First-principles data

With r²SCAN+rVV10, we obtain for ZrO<sub>2</sub> (Pca2₁) doped with Si at 6.25% of the cation sublattice (film orientation (001), -2% biaxial strain, single quasi-random Zr<sub>30</sub>Si<sub>2</sub>O<sub>64</sub> supercell, lowest unconstrained path located for switching 32 formula units) (remark: not checked against measurements; the path passes a structure below both polar states) a barrier height for polarization switching of 1.5 meV per formula unit.
With PBEsol, we obtain for N_O point defect in a-Al<sub>2</sub>O<sub>3</sub> sandwiched by Pt(111) contacts (site coordinated to 2 Al and 1 Pt, 1.1 Å from the electrode's surface plane at interface 1, 9.9×10¹³ cm⁻²) (remark: one site in one model; the defect moves or rebonds away from this site) a change in the electrode's Bader electron count caused by the defect of -0.04 and a Bader partial charge of N of -1.02 e.
With transition-state theory on r²SCAN+rVV10, we obtain for the reaction HfCpCl3 → C5H4Cl3Hf* + H* (by C-H scission; HfCpCl3 = trichloro(cyclopentadienyl)hafnium) at a full inhibitor layer of butanethiol (bound by BuSH → C4H9S* + ½ H2; 5.7 per nm²), less one molecule per cell, on bare Ru(0001) slab (supercell area 1.57 nm², p<sub>gas</sub> = 10 Pa) (remark: not checked against measurements; an unconfirmed saddle; assumes that the H is carried off; with estimated vibrations) a log10 of net reaction events per site per second at 150 °C, disregarding competing reactions of -7.4, a log10 of net reaction events per site per second at 250 °C, disregarding competing reactions of -6.4 and a log10 of net reaction events per site per second at 350 °C, disregarding competing reactions of -5.6.
With HSE06, we obtain for an As<sub>O</sub> center in monoclinic hafnia (charge 0, spin 1/2, on the O site with 3 Hf at a mean 2.08 Å, about C1 symmetry, nucleus: As with 4 Hf at 2.46 to 2.79 Å and 3 O at 2.59 to 2.79 Å, part of the defect and with the most spin) (remark: this charge is never the stable one; the isotropic part lacks core polarization; in a test radical the isotropic part was over 25% off the all-electron value) a smallest-magnitude principal value of the ⁷⁵As hyperfine tensor of -191 MHz, an intermediate-magnitude principal value of the ⁷⁵As hyperfine tensor of -196 MHz and a ⁷⁵As principal hyperfine coupling constant of largest magnitude of 491 MHz.
Calculations on adsorbed CHCHCHCCO on Cu(111) with r²SCAN+rVV10//rev-vdW-DF2 (remark: the same calculation in rev-vdW-DF2 missed its lab check) yield an E<sub>f</sub> [CH<sub>4</sub>(g)/H<sub>2</sub>O(g)/H<sub>2</sub>(g) reference] of 8.48 eV.
Calculations on a freestanding ZrO<sub>2</sub> membrane with (010) faces and 2 cation layers, derived from the polar oIII polymorph (Pca2_1) (polar axis: c, adsorbed H<sub>2</sub>O: 2 per face, cell area: 27 Å²) with r²SCAN+rVV10 (remark: not checked against measurements) yield a mean cation–O bond length for 4-coordinate O at the surface of 2.18 Å, a mean Bader charge q<sub>B</sub> of μ_4-O at the surface of -1.34 e, a ⟨d<sub>M</sub>–OH⟩ for 1-coordinate surface OH of 2.00 Å, a mean QTAIM charge of surface OH with 1 nearest-neighbour cation of -0.66 e, an average metal–OH bond length of surface μ_2-OH of 2.18 Å and a mean net Bader charge of OH bridging 2 cations at the surface of -0.69 e.
With B3LYP-D4/C-PCM, we obtain for Si–O bond cleavage in Si(OH)<sub>2</sub>F-OSi(OH)<sub>3</sub> (a cluster model of SiO<sub>2</sub>) by H<sub>2</sub>SO<sub>4</sub> in aqueous solution (with 3 extra water molecules treated explicitly, 1 mol L⁻¹ preassembled etchant, via an associative pathway) (remark: this method missed its lab check) a Gibbs free energy increase at 25 °C between the two points that define the ωB97M-V barrier of 60.8 kJ mol⁻¹.
Calculations on the reaction [Zn(NH<sub>3</sub>)<sub>3</sub>(H<sub>2</sub>O)<sub>3</sub>]²⁺ + NH<sub>3</sub> ⇌ [Zn(NH<sub>3</sub>)<sub>4</sub>]²⁺ + 3 H<sub>2</sub>O in aqueous solution with ωB97M-V/SMD//B3LYP-D4 with 12 explicit outer waters plus a DLPNO-CCSD(T) correction found without them (remark: the same calculation in ωB97M-V/SMD missed its lab check; the method's mean absolute error on like measurements is 2.3 log units) yield a log10 of the complex formation constant at 25 °C of 5.6.
Calculations on one CO2 molecule in Si<sub>4</sub>O<sub>5</sub>N<sub>2</sub> in non-crystalline form (lowest-energy solute site in one amorphous cell, centred 2.72 Å from the nearest atom of the solute-free host, minimum solute–host separation r(C–O) = 2.74 Å) with rev-vdW-DF2 on r²SCAN+rVV10 geometries (remark: not checked against measurements; a learned potential made the glass; for the intact gas, which may also react with the glass) yield a solution energy E<sub>sol</sub> (gas-phase reference, negative = bound) of -0.41 eV.
Calculations on the reaction HfH* → Hf* + H* on Hf/N-terminated HfN(100) with rev-vdW-DF2 (remark: this method missed its lab check; the program warned about an electronic state) yield a forward barrier E<sub>a</sub>,fwd, referenced to the adsorbed reactant of 0.94 eV.
With ωB97M-V/C-PCM//B3LYP-D4, we obtain for Si–N bond cleavage in Si(OH)<sub>3</sub>-NHBH<sub>2</sub> (a cluster model of SiBN) by HF in aqueous solution (1 M etchant, 3 more waters treated explicitly, associative channel) (remark: this method missed its lab check; ωB97M-V's Si-N barriers are far below those from measured etch rates) a Gibbs free energy of activation ΔG‡ at 25 °C for the greatest climb from the reactants or any previously reached minimum of 80.3 kJ mol⁻¹ and a base-10 logarithm of the per-bond Eyring rate in s⁻¹ at 25 °C and an etchant concentration of 1 mol L⁻¹ of -1.3.
Calculations on a Cl atom (bonded to 3 W of the surface; one of 2 alike) of the adsorbed product of the step MoCl4* → MoCl3* + Cl* (earlier: MoCl5 dissociates at its bond to Cl) on bare W(110) (coverage 0.88 per nm²) with RPBE ΔSCF on r²SCAN+rVV10 geometries (remark: its lab check passed, but had no case like this; the product may have lower forms) yield a Cl 2p3/2 BE (vs. E<sub>F</sub>, one-point calibration to experiment) of 199.52 eV.
With LDA, we obtain for substoichiometric polar Pca2_1 ZrO<sub>2</sub> with uncompensated oxygen vacancies occupying 1.56% of the O sublattice ((111) film, biaxial misfit strain 0%, Zr<sub>32</sub>O<sub>63</sub> computational cell) (remark: not checked against measurements) an a-axis lattice parameter of 5.211 Å, a lattice constant b of 5.017 Å and a c-axis lattice constant of 5.021 Å.
With B2GP-PLYP-D3(BJ)//ωB97X-D3(BJ), we obtain for the gas-phase ion-pair formation e⁻ + SiF3(OH) → SiF2(OH)⁺ + F⁻ + e⁻ (remark: not checked against measurements) a thermochemical threshold at 0 K of 11.82 eV.
Calculations on a single Rh adatom on Rh(111) with Co in a quarter of its top layer with transition-state theory on r²SCAN+rVV10 with PBEsol's prefactor (remark: not checked against measurements; the added element's arrangement is assumed) yield a jump rate per path along the easiest diffusion direction at 25 °C of 23000 s⁻¹, a jump rate per path along the easiest diffusion direction at 100 °C of 940000 s⁻¹, a jump rate per path along the easiest diffusion direction at 250 °C of 6.3e+07 s⁻¹ and a jump rate per path along the easiest diffusion direction at 400 °C of 6.6e+08 s⁻¹.
Calculations on a suspended (112)-oriented film, 1.14 nm in thickness, of titanium trialuminide [I4/mmm] (D022 structure, 5 atomic layers, 300 K, current along [1-10]) with PBEsol on rescaled r²SCAN geometries (remark: not checked against measurements; functionals differ widely on its moments) yield a ballistic-limit G/W of 5.44 G₀/nm, a ballistic conductance per unit cross-sectional area of 0.369 ×10¹⁵ S/m², a bulk-normalized ballistic conductance per area of 0.754 and a relative conductivity σ/σ<sub>bulk</sub> (constant-τ approximation, same τ for both) of 0.430.
With LAK on r²SCAN geometries, we obtain for an In atom (bonded to 6 O at 2.14 to 2.42 Å) in amorphous In-Ga-Zn oxide (In:Ga:Zn = 3:1:2) (defect-free, quenched sample 4) (remark: such values missed their lab check, which had only other elements; a learned potential made the glass) a ¹¹⁵In NMR quadrupolar coupling parameter C_Q of 128 MHz.
Calculations on atomic Cl adsorbed on Mo(110) precovered with 6.2 I per nm² (1.12 nm² cell) with r²SCAN+rVV10//rev-vdW-DF2 (remark: the same calculation in rev-vdW-DF2 missed its lab check on clean surfaces) yield an adsorbate binding energy (negative = attractive) of -3.99 eV and a shift in adsorption energy vs. the clean surface (positive if weaker) of 0.58 eV.
With HSE06 on r²SCAN geometries, we obtain for an O atom (bonded to 2 In and 1 Zn; 2.11 Å from the defect) at interstitial H (charge -1; as a hydroxyl; nearest metals In at 2.5 Å, Zn at 2.7 Å, In at 2.7 Å, In at 2.8 Å and In at 3.1 Å) in amorphous In-Ga-Zn oxide (In:Ga:Zn = 3:1:1) (remark: such values missed their lab check; a learned potential made the glass; it may ionize in a larger cell; metals trap two of the electrons, and in HSE06 such forms are almost never as stable as charge +1; includes a lasting rearrangement of the glass; the sign means little, as η is near 1) a ¹⁷O NMR quadrupolar coupling parameter C_Q of -4.85 MHz.
With ωB97M-V//ωB97X-D3(BJ), we obtain for dissociative ionization of gas-phase SeBr<sub>2</sub> by electron impact to give SeBr⁺ + Br + 2e⁻ (remark: not checked against measurements) a thermochemical threshold at 0 K of 11.02 eV.
Calculations on the reaction O-H* + Ru(cymene)(chd) → O-Ru(chd)(cymene·H)* (Ru(cymene)(chd) = (1,3-cyclohexadiene)(p-cymene)ruthenium) on model SiOCH: methylated a-SiO<sub>2</sub>, 2.8 Si-CH<sub>3</sub> nm⁻², 1.4 OH nm⁻² (1.45 nm² supercell) with r²SCAN+rVV10 (remark: one patch of a glass that a learned potential made; the slab may have a lower form) yield a transition-state Bader charge of the reacting O atom of -1.46 e, a transition-state Bader charge of the reacting H atom of 0.43 e, a transition-state Bader charge of the reacting Ru atom of 0.79 e and a transition-state Bader charge of the reacting C atom of -0.15 e.
Calculations on the gas-phase dissociative electron attachment e⁻ + SiI(NMe2)2 → SiI(NMe2)⁻ + NMe2 with ωB97M-V//ωB97X-D3(BJ) (remark: not checked against measurements) yield a thermochemical threshold at 0 K of 1.29 eV.
Calculations on the band of the antisymmetric Hf-Cl stretch of Cl bonded to Hf (2 modes per cell) at the reacting site after the step Ge-H* + HfCl4 → Ge-HfCl3* + HCl on H-terminated Ge(100)-(2×1) (one H per dimer atom) (cell area 1.3 nm²) with PBEsol (remark: not checked against measurements; the product may have lower forms; rough, from few k-points) yield an integrated IR absorption intensity per cell, summed over both in-plane polarisations of 160 km/mol.
With RPBE on r²SCAN+rVV10 geometries, we obtain for lone Ca atom on a substrate-free pristine 1H-WS<sub>2</sub> single layer (remark: the same calculation in r2SCAN+rVV10 missed its lab check) a binding strength at the deepest site, measured from the isolated atom (positive if bound) of 0.25 eV and a transition-state energy relative to the isolated atom, for passage through the sheet of 7.42 eV.
Calculations on SrRh<sub>2</sub>Ge<sub>2</sub> [I4/mmm] (r2SCAN-optimized geometry) with r2SCAN yield a ballistic conductance per unit area across the (001) plane of 0.398 ×10¹⁵ S/m², a ballistic conductance per unit area across the (100) plane of 0.320 ×10¹⁵ S/m², a ballistic conductance per unit area across the (110) plane of 0.319 ×10¹⁵ S/m², a ballistic conductance per unit area across the (101) plane of 0.346 ×10¹⁵ S/m² and a ballistic conductance per unit area across the (111) plane of 0.328 ×10¹⁵ S/m².
With PBEsol, we obtain for yttrium- and scandium-doped Pca2_1 ZrO<sub>2</sub> with the two dopants on 3.12% and 3.12% of the cation sites respectively and 1.56% of the O sites vacant for charge compensation (mechanically free, single SQS configuration Zr<sub>30</sub>YScO<sub>63</sub>, uniform polarization flip, spacer layers turn polar and polar layers turn into spacers) (remark: the same calculation in r2SCAN+rVV10 missed its lab check; real films switch at far lower fields) an E<sub>c</sub> (intrinsic, max. path slope, forward) of 8.4 MV/cm and an intrinsic coercive field from the maximum slope of the switching path, backward of 6.1 MV/cm.
Calculations on rhodium aluminide [Pm-3m] (0.2 at.% Al-rich) with r²SCAN + transition-state theory with r²SCAN vibrations (remark: this method missed its lab check on diffusion in compounds; a lower path may exist) yield an E<sub>a</sub> of the formula-unit net-transport diffusivity (not tracer) at 300 °C of 3.89 eV, a base-10 logarithm of the diffusion coefficient for net transport of the compound as whole formula units, non-tracer, in cm²/s, at 100 °C of -53.7, a base-10 logarithm of the diffusion coefficient for net transport of the compound as whole formula units, non-tracer, in cm²/s, at 300 °C of -35.3, a base-10 logarithm of the diffusion coefficient for net transport of the compound as whole formula units, non-tracer, in cm²/s, at 400 °C of -30.3, an Arrhenius prefactor of the formula-unit diffusivity for net mass transport, non-tracer of 0.07 cm²/s and an activation volume ΔV* of the net-transport diffusion coefficient of complete formula units (not a tracer coefficient) of 1.70 atomic volumes.
Calculations on an In atom (bonded to 6 O; 3.92 Å from the defect) at interstitial H (charge +1; as a hydroxyl; nearest metals Zn at 2.4 Å, Zn at 2.5 Å, In at 2.5 Å, Zn at 2.5 Å and Ga at 2.6 Å) in In-Ga-Zn oxide (amorphous, 5:1:6 metal atomic ratio) with LAK on r²SCAN geometries (remark: such values missed their lab check, which had only other elements; a learned potential made the glass) yield a ¹¹⁵In NMR quadrupolar coupling parameter C_Q of 108 MHz.
Calculations on the gas-phase ion-pair formation e⁻ + Ta(O)Me2 → TaMe2⁺ + O⁻ + e⁻ with CCSD(T)//ωB97X-D3(BJ) (remark: not checked against measurements) yield a thermochemical threshold at 0 K of 13.63 eV.
Calculations on gaseous TeBr4 (name: tellurium tetrabromide) with ωB97M-V without VV10//ωB97X-D3(BJ) (remark: not checked against measurements) yield an orientationally averaged static electronic polarizability of 21.1 Å^3.
With r²SCAN on rescaled PBEsol geometries, we obtain for a suspended (111)-oriented film, 1.4 nm in thickness, of cobalt [Fm-3m] (number of atomic layers N = 7) a N(E<sub>F</sub>) of 0.668 states/(eV atom).
With LAK, we obtain for CaPdPb [Pnma] (r2SCAN-optimized geometry with lattice parameters b < a < c) an average Fermi velocity of 5.99 ×10⁵ m/s.